First-principles data

When trigonal CdF6GaIn [No. 149] (+1.2% equibiaxial strain in (0001)) is calculated with HSE06, the computed bandgap energy is 3.6 eV. When HgMn3STe3 [C2] is calculated with PBEsol, the me* is 0.30 m_e. We ran PBEsol on rhombohedral AlO3Ti [No. 148] (fixed TiRuO3 cell) and found that its computed bandgap energy is 0.0 eV. When tetragonal Ag4Te4Ti [No. 121] (-3% equibiaxial strain in (110)) is calculated with GAM, the E(ε) − E(0) is 9.318 meV/atom and the mean in-plane normal stress in the tension-positive convention is -1.430 GPa. We ran SevenNet-l3i5 (machine-learned potential) on orthorhombic B4Ta2W [No. 71] and found that its bulk modulus B0 is 294 GPa. When trigonal Mg2NiO3 [No. 164] is calculated with BEEF-vdW, the computed bandgap energy is 1.6 eV. When orthorhombic SeTeTi3 [No. 63] is calculated with HSE12 (remark: doubtful: it includes the strain energy of another functional's geometry), the Ti3Te2–Ti3Se2 mixing energy (I4/mmm endmembers as reference) is 5.057 meV/atom. We ran N12 on rhombohedral Al3RuZr2 [No. 166] and found that its computed bandgap energy is 0.0 eV. We ran PBEsol on hexagonal AlPt3 [No. 187] and found that its electronic density of states near the Fermi level (within about 0.2 eV) is 0.484 states/eV per atom, its Drude ħω_p (rms average over x, y and z) is 6.394 eV, its intraband plasma frequency ωp (E ∥ ab) is 7.006 eV, its Drude plasma frequency for light polarized along c is 4.951 eV, its bulk resistivity × MFP, directional mean is 8.808 10⁻¹⁶ Ω m² and its (ρλ)_ab is 7.071 10⁻¹⁶ Ω m². We ran EAM (force field) on orthorhombic AgNi3 [No. 25] and found that its V/N is 13 Å³/atom. We ran rVV10 on monoclinic CuI6Sr2 [No. 12] and found that its lowest ω_opt(Γ) (< 0 if imaginary) is -37.94 cm-1. When rhombohedral AlAs4Ga6P3 [No. 160] is calculated with r2SCAN, the lowest ω_opt(Γ) (< 0 if imaginary) is 39.41 cm-1, the directionally averaged lattice thermal conductivity κL at 300 K is 33.70 W m-1 K-1, the lattice thermal conductivity κ⊥ (normal to c) at 300 K is 38.77 W m-1 K-1, the phonon thermal conductivity along the c-axis at 300 K is 23.55 W m-1 K-1 and the lattice thermal conductivity (κxx + κyy + κzz)/3 at 300 K with one isotope per element is 34.57 W m-1 K-1.